rev-vdW-DF2 run on C₂H₂* → 2 CH* on Si-precovered Ir(111) (16.5 Si/nm²), 1.03 nm² of surface per periodic cell (remark: this method missed its lab check on clean surfaces' barriers; the surface itself rearranges; the layer has a lower arrangement that the search missed; the layer is metastable) finished: forward activation barrier from the adsorbed reactant = 1.91 eV
PBEsol run on W substituting for Sc at the Σ5 (310)[001] symmetric tilt grain boundary in L1_2-Al₃Sc, 1 solute atom per 1.06 nm² (remark: not checked against measurements) finished: change in ideal work of separation per segregant atom, Rice-Wang thermodynamic model, segregant at its most favourable site on either fracture surface (negative if embrittling) = 0.11 eV
harmonic transition-state theory on optB88-vdW//rev-vdW-DF2 run on the reaction Ti(NH2)* → Ti(NH)* + H* on N/Ti-terminated TiN(100) (remark: the same calculation in rev-vdW-DF2 missed its lab check on barriers; the barrier may be too low, as DFT didn't follow the whole path) finished: log10 kf(200 °C) in s⁻¹ = 5.1, log10 kf(300 °C) in s⁻¹ = 6.4, log10 kf(400 °C) in s⁻¹ = 7.4, log10 of the site-normalized backward rate constant in s⁻¹ at unit coverages, 300 °C = 8.4
r2SCAN+rVV10 run on 4H-SiC(0001), with one H on each top Si atom, reaction Si-H* + Si2Cl6 → Si-Si(SiCl3)Cl2* + HCl (ligand exchange on a hydrogen-ended surface; SiCl3 = trichlorosilyl), calculated in a cell of 0.98 square nanometers (remark: on the hexagonally stacked one of this polytype's two terraces) finished: ΔZPE (adsorbed reactants → transition state) = -0.14 eV, zero-point correction to ETS − E(separated reactants) = -0.13 eV, ZPE contribution to the adsorption energy of the intact reactant = 0.01 eV, ΔZPE (separated reactants → separated products) = -0.08 eV
r2SCAN+rVV10 run on cubic zinc-blende GaN with 12.5% of the cations substituted by B, fully relaxed, single Ga₄₂B₆N₄₈ SQS (remark: not checked against measurements) finished: relative energy with respect to the wurtzite phase = 0.4 meV per formula unit
CCSD(T) with measured sublimation enthalpies and rev-vdW-DF2's formation energy of the solid run on reaction NbCl5(g) + 11/2 SiHCl3(g) + H2(g) → NbSi2(s) + 7/2 SiCl4(g) + 15/2 HCl(g) finished: reaction enthalpy at 298 K = 2.41 eV
DD-RSH-CAM run on ferroelectric lithium niobate, substitutional S impurity at the O site (remark: a less sure level; an unsure finite-size correction) finished: transition level ε(6+/2+) measured from the VBM = 3.38 eV, transition level ε(6+/2+) measured down from the CBM = 2.91 eV
transition-state theory on rev-vdW-DF2//r2SCAN+rVV10 run on a-TiO₂ slab with 4.1 surface OH per nm², reaction O-H* + HfCl4 → O-HfCl3* + HCl at a full inhibitor layer of acetic acid (bound by AcOH + OH* → C2H3O2* + H2O; 4.1 per nm²), less one molecule per cell,, supercell area 1.46 nm², p_gas = 10 Pa (remark: not checked against measurements; one patch of a glass that a learned potential made; with estimated vibrations) finished: Arrhenius activation energy of the reaction from the adsorbed state at 250 °C = 0.48 eV, decadic logarithm of the rate coefficient in s⁻¹ for reaction out of the adsorbed state at 250 °C = 8.5, log10 kr (reverse reaction, kr in s⁻¹) at 250 °C = 11.7, Arrhenius activation energy for desorption of the gaseous product at 250 °C = 0.29 eV, log10[k_des(product) (s⁻¹)] at 250 °C = 13.0, log10 of the reaction probability per surface collision at 250 °C = -0.1
ωB97M-V//ωB97X-D3(BJ) run on F-atom loss on electron ionization of gaseous CFClBr₂ (products: CClBr₂⁺ + F + 2 e⁻) finished: reaction threshold energy from thermochemistry at 0 K = 12.35 eV
B2GP-PLYP-D3(BJ)//ωB97X-D3(BJ) run on the gas-phase dissociative ionization e⁻ + Si(O)Me → SiO⁺ + CH3 + 2 e⁻ (remark: not checked against measurements) finished: reaction threshold energy from thermochemistry at 0 K = 12.53 eV
ωB97M-V/C-PCM//B3LYP-D4 run on HF-assisted Si-O hydrolysis step in aqueous etching of SiO₂ (modeled by the SiF₃-OSiH₃ cluster), associative pathway, 3 additional explicit waters, etchant concentration 1 mol/L (remark: this method missed its lab check; in ωB97M-V/SMD it lies below a neighboring minimum, so is no barrier from that side) finished: free energy of the third transition state (2 hydrogen transfers) relative to the isolated reactants at 25 °C = 43.6 kJ/mol
a collision-limit estimate on ωB97M-V//PBE0-D3(BJ) with Lindemann falloff run on gas-phase reaction Ta(N(CH3)2)5 → Ta(N(CH3)2)4 + N(CH3)2 (remark: not checked against measurements) finished: log10 of the upper-bound first-order rate constant (s⁻¹) at 300 °C under 100 Pa of N₂ = -4.0
LDA run on HfO₂:La (Pca2₁, 6.25% cation-site substitution, 1.56% of O sites vacant for charge balance), fully relaxed, single Hf₃₀La₂O₆₃ SQS (remark: not checked against measurements) finished: calculated band-gap energy (counting any defect levels) = 3.48 eV
transition-state theory on PBE0-D3(BJ) run on gas-phase reaction V(NEtMe)4 + H2O → V(NEtMe)3(OH) + HNEtMe (remark: not checked against measurements; the barrier from the reactants' complex may be much higher) finished: log10(k′/s⁻¹), with k′ the pseudo-first-order rate constant at 100 Pa co-reactant and 200 °C = -1.0, log10(k′/s⁻¹), with k′ the pseudo-first-order rate constant at 100 Pa co-reactant and 300 °C = -0.6, log10(k′/s⁻¹), with k′ the pseudo-first-order rate constant at 100 Pa co-reactant and 400 °C = -0.3
HSE06 run on V_O–2F complex near the interface of a-SiO₂ on a-InGaZnO₄, d_int = 5.6 Å (in a-SiO₂, from interface #1) (remark: one site in one model; the defect moves or rebonds away from this site; this method missed its lab check) finished: +2/+1 trap level above the valence band edge of amorphous InGaZnO₄ = 0.20 eV
RPBE//rev-vdW-DF2 run on CH₂CNHCH on Co/Si-terminated CoSi(100) (remark: the same calculation in rev-vdW-DF2 missed its lab check) finished: formation energy E_f with respect to gaseous CH₄, NH₃ and H₂ = 4.70 eV
HISS run on monoclinic hafnium oxide (space group P2₁/c), complex formed by the F interstitial and the H interstitial, μ_tot(q = -1) = 1 μB, μ_tot(q = -2) = 0 μB, q = -1 in a metastable atomic configuration (remark: one charge is never the lowest (negative U); the pair isn't bound at some charges; such values missed their lab check) finished: Franck–Condon relaxation energy in charge state -1 after a vertical transition from charge state -2 = 1.83 eV, dimensionless Huang–Rhys coupling constant S for the defect relaxing in charge state -1 from its charge -2 geometry = 51, energy of the effective phonon mode at charge -1, 1D configuration coordinate for the -1/-2 transition = 33 meV, Franck–Condon relaxation energy in charge state -2 after a vertical transition from charge state -1 = 2.25 eV, dimensionless Huang–Rhys coupling constant S for the defect relaxing in charge state -2 from its charge -1 geometry = 52, energy of the effective phonon mode at charge -2, 1D configuration coordinate for the -1/-2 transition = 40 meV
PBE0-D3(BJ)//ωB97X-D3(BJ) run on F-atom loss on electron ionization of gaseous CH₂FCHF₂ (products: CH₂FCHF⁺ + F + 2 e⁻), parent molecule: 1,1,2-trifluoroethane finished: reaction threshold energy from thermochemistry at 0 K = 13.42 eV
HSE06-D3(BJ) on r2SCAN+rVV10 geometries run on one H2O molecule on free-standing monolayer h-BN with a triangular nine-atom hole (six B and three N) whose 9 rim atoms each carry one H, at the top of the permeation barrier (remark: the top lies outside the opening, and another way may avoid it) finished: calculated band gap at Γ for a periodic sheet of 96 atoms = 4.98 eV
r2SCAN on r2SCAN+rVV10 geometries run on (2×2)-O/Ru(0001) (0.25 ML, hcp hollow), surface Ru atom (bonded to O and 9 Ru, and to Cl of the adsorbate; 1.1 Å below the adsorbate-free surface's top heavy atom; one of 2 alike) beside intact adsorbed ZrCl4, coverage 0.99 × 10¹⁴ cm⁻² finished: ground-state Bader charge of Ru = 0.31 e, Ru Bader charge (core-hole state, incl. hole charge) = -0.01 e
HSE06 on r2SCAN+rVV10 geometries run on non-polar Pbcn phase of HfO₂ with 6.25% of the cations replaced by Sn, fully relaxed, single Hf₃₀Sn₂O₆₄ SQS (remark: not checked against measurements) finished: calculated band-gap energy (counting any defect levels) = 6.10 eV
RPBE//rev-vdW-DF2 run on the reaction SiF2CH3* → SiFCH3* + F* on Ni-terminated δ-Ni2Si(100) (axes b < a < c) (remark: not checked against measurements) finished: surface reaction energy ΔE, each adsorbate in its own cell = 0.71 eV
optB88-vdW//r2SCAN+rVV10 run on bare Pnma-NiSi(010) (b < a, c), reaction BuSH → SBu* + H* (by S-H scission; BuSH = butanethiol), cell footprint 1.13 nm² (remark: r2SCAN+rVV10 missed its lab check on barriers; the slab has a lower form) finished: activation barrier from the adsorbed state = 0.03 eV, ΔETS (vs. separated reactants) = -1.18 eV
LAK on r2SCAN geometries run on a-InGaZnO (In:Ga:Zn = 1:1:2), O atom (bonded to 1 In and 3 Zn; to 4 Zn without the defect; 2.20 Å from the defect) at an O vacancy (charge +2; the missing O was bonded to 2 In and 2 Zn; nearest metals Zn at 2.1 Å, In at 2.1 Å, In at 2.5 Å, Zn at 2.7 Å and Zn at 3.3 Å) (remark: such values missed their lab check; a learned potential made the glass) finished: NQCC C_Q for ¹⁷O = 3.76 MHz
r2SCAN ΔSCF on HSE06 geometries run on SiO₂/Si(110) interface, Si atom (bonded to 4 O at 1.57 to 1.74 Å; 2.4 Å from the defect's centre; 2.1 Å into the amorphous SiO2 from the interface) at interstitial H (charge +1; 3.0 Å into the amorphous SiO2 from the interface) in a stack (remark: atoms' shifts narrowly missed their lab check; one small model of the interface; the frozen core made Si's shifts 12% too large in test molecules; includes this model's interface dipole) finished: Si 2p XPS chemical shift from the mean binding energy inside the defect-free silicon = 4.91 eV
optB86b-vdW on r2SCAN geometries run on TiAl₃ (titanium trialuminide) (space group I4/mmm), substitutional Ir impurity at the Al site, lowest-energy inequivalent site (remark: not checked against measurements) finished: solution energy of Ir relative to bulk Ir and bulk Al = -0.35 eV
r²SCAN run on Ru segregated to the Σ3 (112)[11̄0] coherent twin STGB in body-centred cubic Mo, substitutional at Mo site, 8.22 solute atoms/nm² (remark: the solute changed the boundary's structure) finished: minimum Ru-Mo distance = 2.61 angstrom, minimum Ru-Ru distance = 2.73 angstrom, Bader charge qB of the Ru impurity = -0.64 e, GB expansion along the plane normal, referenced to the clean GB = -0.12 angstrom
r2SCAN+rVV10//rev-vdW-DF2 run on cyclo[CH2CH2CHCHCH] adsorbed on Si/Ti-terminated C54-TiSi2(131) (axes a < b < c) (remark: the same calculation in rev-vdW-DF2 missed its lab check) finished: formation energy w.r.t. CH₄(g) + H₂(g) = 4.64 eV
r2SCAN-D4//ωB97X-D3(BJ) run on gas-phase dissociative electron attachment e⁻ + BMeCl → BCl + CH3⁻ (remark: not checked against measurements) finished: reaction threshold energy from thermochemistry at 0 K = 3.12 eV
r2SCAN+rVV10 with HSE06 band edges run on InSb (indium antimonide), substitutional Ru impurity at the In site (remark: an unsure finite-size correction; spin-orbit coupling matters here, and is left out; less sure for a partly filled d or f shell; this method missed its lab check) finished: transition level ε(1+/0) measured from the VBM = 0.32 eV, transition level ε(1+/0) measured down from the CBM = 0.04 eV
rev-vdW-DF2 run on chlorinated α-Al2O3(0001), with 5.1 terminal Cl and 5.1 bridging OH per nm², band of the O-H stretch of OH bonded to three Al (7 modes per cell), cell covering 1.4 square nanometres finished: d_avg of the bonds involved in the stretching mode = 0.985 angstrom
HSE06 on r2SCAN+rVV10 geometries run on rs-AlN with 8.33 cation% Ga, fully relaxed, single Al₄₄Ga₄N₄₈ SQS (remark: not checked against measurements) finished: highest occupied level relative to that of the wurtzite phase, aligned at the anions = 0.80 eV, CBM relative to wurtzite CBM (aligned at the anions) = 0.73 eV